Computed values

| Crystal | Theory | Remark | Result |
|---|---|---|---|
| glassy B0.6N0.4 (2.316 g/cm3) | r2SCAN+rVV10 | a learned potential made the glass; this method failed its lab check; its conductivities tend to be low | Allen–Feldman thermal conductivity κ_AF at T = 100 K 0.422 W/m·K; Allen–Feldman thermal conductivity κ_AF at T = 150 K 0.741 W/m·K; Allen–Feldman thermal conductivity κ_AF at T = 200 K 1.04 W/m·K; Allen–Feldman thermal conductivity κ_AF at T = 250 K 1.31 W/m·K; Allen–Feldman thermal conductivity κ_AF at T = 400 K 1.85 W/m·K; Allen–Feldman thermal conductivity κ_AF at T = 500 K 2.06 W/m·K |
| glassy SiOxNy (O:N = 74:26) | r2SCAN+rVV10 | a learned potential made the glass; the cells have voids; this method failed its lab check; its conductivities tend to be low | Allen–Feldman thermal conductivity κ_AF at T = 100 K 0.412 W/m·K; Allen–Feldman thermal conductivity κ_AF at T = 150 K 0.611 W/m·K; Allen–Feldman thermal conductivity κ_AF at T = 200 K 0.757 W/m·K; Allen–Feldman thermal conductivity κ_AF at T = 250 K 0.865 W/m·K; Allen–Feldman thermal conductivity κ_AF at T = 400 K 1.06 W/m·K; Allen–Feldman thermal conductivity κ_AF at T = 500 K 1.13 W/m·K |
| glassy B–H (68 at.% B and 32 at.% H, 1.469 g/cm3) | r2SCAN+rVV10 | a learned potential made the glass; this method failed its lab check; its conductivities tend to be low | Allen–Feldman thermal conductivity κ_AF at T = 600 K 0.659 W/m·K |
| glassy Ge8Se60Te32 | r2SCAN+rVV10 | a learned potential made the glass; this method failed its lab check; its conductivities tend to be low | Allen–Feldman thermal conductivity κ_AF at T = 600 K 0.136 W/m·K |
| glassy ZrLaOxNy (Zr:La = 82:18, O:N = 58:42) | r2SCAN+rVV10 | a learned potential made the glass; this method failed its lab check; its conductivities tend to be low | Allen–Feldman thermal conductivity κ_AF at T = 600 K 1.04 W/m·K |
| amorphous Zr61Ti39 oxide | r2SCAN+rVV10 | a learned potential made the glass; this method failed its lab check; its conductivities tend to be low | Allen–Feldman thermal conductivity κ_AF at T = 600 K 1.28 W/m·K |
| amorphous Hf49Sc35La16 oxide | r2SCAN+rVV10 | a learned potential made the glass; this method failed its lab check; its conductivities tend to be low | Allen–Feldman thermal conductivity κ_AF at T = 100 K 0.399 W/m·K; Allen–Feldman thermal conductivity κ_AF at T = 150 K 0.559 W/m·K; Allen–Feldman thermal conductivity κ_AF at T = 200 K 0.678 W/m·K; Allen–Feldman thermal conductivity κ_AF at T = 250 K 0.762 W/m·K; Allen–Feldman thermal conductivity κ_AF at T = 400 K 0.892 W/m·K; Allen–Feldman thermal conductivity κ_AF at T = 500 K 0.931 W/m·K |
| glassy SiYOxNy (Si:Y = 90:10, O:N = 52:48) | r2SCAN+rVV10 | a learned potential made the glass; this method failed its lab check; its conductivities tend to be low | Allen–Feldman thermal conductivity κ_AF at T = 600 K 1.28 W/m·K |
| amorphous Y39Hf31Zr30 oxide | r2SCAN+rVV10 | a learned potential made the glass; this method failed its lab check; its conductivities tend to be low | Allen–Feldman thermal conductivity κ_AF at T = 100 K 0.467 W/m·K; Allen–Feldman thermal conductivity κ_AF at T = 150 K 0.648 W/m·K; Allen–Feldman thermal conductivity κ_AF at T = 200 K 0.776 W/m·K; Allen–Feldman thermal conductivity κ_AF at T = 250 K 0.865 W/m·K; Allen–Feldman thermal conductivity κ_AF at T = 400 K 1.00 W/m·K; Allen–Feldman thermal conductivity κ_AF at T = 500 K 1.04 W/m·K |
| glassy Si–C–N–H (67 at.% Si, 6 at.% C, 7 at.% N and 20 at.% H, 2.205 g/cm3) | r2SCAN+rVV10 | a learned potential made the glass; the alloy has partly unmixed; this method failed its lab check; its conductivities tend to be low | Allen–Feldman thermal conductivity κ_AF at T = 600 K 0.668 W/m·K |
| glassy Sn0.45Zn0.23Ge0.21Si0.11O1.77 | r2SCAN+rVV10 | a learned potential made the glass; this method failed its lab check; its conductivities tend to be low | Allen–Feldman thermal conductivity κ_AF at T = 600 K 0.761 W/m·K |
| glassy AlHfOxNy (Al:Hf = 57:43, O:N = 95:5) | r2SCAN+rVV10 | a learned potential made the glass; this method failed its lab check; its conductivities tend to be low | Allen–Feldman thermal conductivity κ_AF at T = 100 K 0.360 W/m·K; Allen–Feldman thermal conductivity κ_AF at T = 150 K 0.543 W/m·K; Allen–Feldman thermal conductivity κ_AF at T = 200 K 0.694 W/m·K; Allen–Feldman thermal conductivity κ_AF at T = 250 K 0.810 W/m·K; Allen–Feldman thermal conductivity κ_AF at T = 400 K 1.01 W/m·K; Allen–Feldman thermal conductivity κ_AF at T = 500 K 1.07 W/m·K |
| glassy Ge8Se56Si36 | r2SCAN+rVV10 | a learned potential made the glass; this method failed its lab check; its conductivities tend to be low | Allen–Feldman thermal conductivity κ_AF at T = 100 K 0.144 W/m·K; Allen–Feldman thermal conductivity κ_AF at T = 150 K 0.158 W/m·K; Allen–Feldman thermal conductivity κ_AF at T = 200 K 0.167 W/m·K; Allen–Feldman thermal conductivity κ_AF at T = 250 K 0.172 W/m·K; Allen–Feldman thermal conductivity κ_AF at T = 400 K 0.179 W/m·K; Allen–Feldman thermal conductivity κ_AF at T = 500 K 0.181 W/m·K |
| glassy In0.63Sn0.23Si0.08W0.06O1.745 | r2SCAN+rVV10 | a learned potential made the glass; this method failed its lab check; its conductivities tend to be low | Allen–Feldman thermal conductivity κ_AF at T = 600 K 0.795 W/m·K |
| glassy Si0.79N0.11C0.1 (2.364 g/cm3) | r2SCAN+rVV10 | a learned potential made the glass; this method failed its lab check; its conductivities tend to be low | Allen–Feldman thermal conductivity κ_AF at T = 100 K 0.407 W/m·K; Allen–Feldman thermal conductivity κ_AF at T = 150 K 0.558 W/m·K; Allen–Feldman thermal conductivity κ_AF at T = 200 K 0.647 W/m·K; Allen–Feldman thermal conductivity κ_AF at T = 250 K 0.700 W/m·K; Allen–Feldman thermal conductivity κ_AF at T = 400 K 0.771 W/m·K; Allen–Feldman thermal conductivity κ_AF at T = 500 K 0.791 W/m·K |
| glassy Ge50S30Sb14Si6 | r2SCAN+rVV10 | a learned potential made the glass; this method failed its lab check; its conductivities tend to be low | Allen–Feldman thermal conductivity κ_AF at T = 100 K 0.194 W/m·K; Allen–Feldman thermal conductivity κ_AF at T = 150 K 0.213 W/m·K; Allen–Feldman thermal conductivity κ_AF at T = 200 K 0.221 W/m·K; Allen–Feldman thermal conductivity κ_AF at T = 250 K 0.225 W/m·K; Allen–Feldman thermal conductivity κ_AF at T = 400 K 0.230 W/m·K; Allen–Feldman thermal conductivity κ_AF at T = 500 K 0.231 W/m·K |